First-principles data

GGA-PBEsol run on α-cristobalite SiO2(101) with a single-silanol density of 4.9 nm⁻², band of the umbrella of CH3 bonded to Si (3 modes per cell) at the reacting site before the step O-SiMe3* + SiCl4 → O-SiCl3* + SiMe3Cl (earlier: SiMe3(NMe2) binds at O-H and loses NMe2 as HNMe2), 1.6 nm² surface cell (remark: not checked against measurements) finished: infrared intensity (per cell, field normal to the surface) = 20 km/mol